Computed values

DFT-r2SCAN predicts that Na2Sc2RhO6 (C2/m) has a net magnetic moment of 0.00 μB per atom.

DFT-r2SCAN predicts that MnPtAu6 (C2/m) has a net magnetic moment of 0.56 μB per atom.

DFT-r2SCAN gives Fe4Rh15Cu (P4/mmm) a net magnetic moment of 0.00 μB per atom.

r2SCAN+U gives Ni3Pa2O8 (C2/m) a net magnetic moment of 0.00 μB per atom.

DFT-r2SCAN gives ordered LaMg0.5Zn1.5 (P-3m1) a net magnetic moment of 0.00 μB per atom.

DFT-r2SCAN predicts that Na3MnTi2Se6 (P-1) has a net magnetic moment of 0.50 μB per atom.

DFT-r2SCAN predicts that ordered MnAs0.25P0.75 (Pmm2) has a net magnetic moment of 0.00 μB per atom.

r2SCAN+rVV10 gives ordered NiPSe1.5S1.5 (P1) a net magnetic moment of 0.00 μB per atom.

DFT-r2SCAN predicts that CuHg2Pt2O6 (C2/m) has a net magnetic moment of 0.00 μB per atom.

r2SCAN+rVV10 predicts that K3Ce2PaTe6 (C2/m) has a net magnetic moment of 0.33 μB per atom.

DFT-r2SCAN predicts that Pu(BH4)2 (R-3m) has a net magnetic moment of 0.55 μB per atom.

DFT-r2SCAN gives Sc8FeCo2 (C2/m) a net magnetic moment of 0.00 μB per atom.

r2SCAN+U gives Cr2Ge2O7 (C2/m) a net magnetic moment of 0.00 μB per atom.

DFT-r2SCAN gives La3ScMg4 (P4/mmm) a net magnetic moment of 0.07 μB per atom.

DFT-r2SCAN predicts that PuP2ClO8 (C2/m) has a net magnetic moment of 0.25 μB per atom.

r2SCAN+rVV10 predicts that 2H-CrS2 has a net magnetic moment of 0.00 μB per atom.

r2SCAN+U gives LiNi2TeO6 (R3) a net magnetic moment of 0.00 μB per atom.

DFT-r2SCAN gives EuY2F8 (Cm) a net magnetic moment of 0.64 μB per atom.

r2SCAN+rVV10 predicts that Rb2CeNp2S6 (C2/m) has a net magnetic moment of 0.73 μB per atom.

DFT-r2SCAN predicts that YCrAl11 (C2/m) has a net magnetic moment of 0.00 μB per atom.

DFT-r2SCAN gives Sr2AgIrO6 (P-1) a net magnetic moment of 0.00 μB per atom.

DFT-r2SCAN gives V3Ni4Ga2 (P-3m1) a net magnetic moment of 0.00 μB per atom.

DFT-r2SCAN gives ScNi7 (Fm-3m) a net magnetic moment of 0.42 μB per atom.

r2SCAN+U+rVV10 gives NaFeCl4 (P212121) a net magnetic moment of 0.00 μB per atom.